DFT results

## P1 Rh1 Zr1 (space group Pnma, orthorhombic)
r2SCAN meta-GGA results
density: 8.15 g/cm³
energy above competing phases: -187 meV/atom
cohesive energy: 6.23 eV/atom
states at Fermi level: 0.08 per eV per atom

## Pd1 Pu1 Si3 (space group I4mm, tetragonal)
r2SCAN meta-GGA results
density: 8.30 g/cm³
energy above competing phases: 53 meV/atom
cohesive energy: 4.85 eV/atom
states at Fermi level: 0.85 per eV per atom

## Ba1 Li2 Pt2 (space group I4/mmm, tetragonal)
r2SCAN meta-GGA results
density: 8.64 g/cm³
energy above competing phases: 63 meV/atom
cohesive energy: 3.93 eV/atom
states at Fermi level: 0.14 per eV per atom

## TlTcO4Cl2 (space group Fmm2)
r2SCAN+rVV10 results
density: 4.21 g/cm³
cohesive energy: 4.03 eV/atom

## RaAl3 (space group Cmcm)
r2SCAN meta-GGA results
density: 4.60 g/cm³
energy above competing phases: 42 meV/atom
cohesive energy: 3.21 eV/atom
states at Fermi level: 0.36 per eV per atom

## GaAlS3 (space group P-3m1)
r2SCAN meta-GGA results
density: 3.09 g/cm³
energy above competing phases: 28 meV/atom
cohesive energy: 4.07 eV/atom

## LaGaGeO5 (space group Pbam)
r2SCAN meta-GGA results
density: 6.27 g/cm³
energy above competing phases: 13 meV/atom
cohesive energy: 5.68 eV/atom

## Li1 O4 Rb2 V1 (space group Cmc2<sub>1</sub>, orthorhombic)
r2SCAN meta-GGA results
density: 3.61 g/cm³
energy above competing phases: -21 meV/atom
cohesive energy: 4.83 eV/atom

## Ba1 H3 Na1 (space group R-3c, rhombohedral)
r2SCAN meta-GGA results
density: 3.44 g/cm³
energy above competing phases: 23 meV/atom
cohesive energy: 2.50 eV/atom

## calcite-type CdCO<sub>3</sub>
r2SCAN meta-GGA results
density: 4.98 g/cm³
energy above competing phases: -183 meV/atom
cohesive energy: 4.92 eV/atom
lab value: density 5.03 g/cm³ (otavite)

## Ba2 Ca1 La1 Si2 (space group P-4m2, tetragonal)
DFT (PBE) results
density: 4.07 g/cm³
energy above competing phases: 76 meV/atom
cohesive energy: 3.57 eV/atom
states at Fermi level: 0.91 per eV per atom

## As2 O3 (space group Cc, monoclinic)
r2SCAN meta-GGA results
density: 3.84 g/cm³
energy above competing phases: 28 meV/atom
cohesive energy: 4.09 eV/atom
lab value: As2 O3 (arsenolite (cubic), Fd-3m): density 3.865 g/cm³ (298 K); As2 O3 (phase not stated): cohesive energy 4.16 eV per atom (heats of formation)

## CsCl-type MgRh (space group Pm-3m)
r2SCAN meta-GGA results
density: 7.17 g/cm³
energy above competing phases: -62 meV/atom
cohesive energy: 4.04 eV/atom
states at Fermi level: 0.45 per eV per atom

## Cu2 O3 Si1 (space group Cmc2<sub>1</sub>, orthorhombic)
r2SCAN meta-GGA results
density: 4.18 g/cm³
energy above competing phases: 135 meV/atom
cohesive energy: 5.13 eV/atom

## Ba2 Bi1 In1 Se5 (space group Cmc2<sub>1</sub>, orthorhombic)
r2SCAN+rVV10 results
density: 6.02 g/cm³
energy above competing phases: -24 meV/atom
cohesive energy: 4.01 eV/atom
lab value: density 6.049 g/cm³ (single crystal, 293 K, X-ray density, single-crystal X-ray diffraction)

## K4 O5 S1 (space group I-4, tetragonal)
r2SCAN meta-GGA results
density: 2.28 g/cm³
energy above competing phases: 80 meV/atom
cohesive energy: 3.76 eV/atom